Simulation summary

At the PET-OMAD-S (machine-learned potential) level, Cu3Te2 (P4mm) shows a formation energy per atom of -0.01 eV/atom.

At the PBE level, NiPd (P-3m1) (remark: doubtful: it includes the strain energy of another functional's geometry) shows a formation energy per atom of 0.10 eV/atom.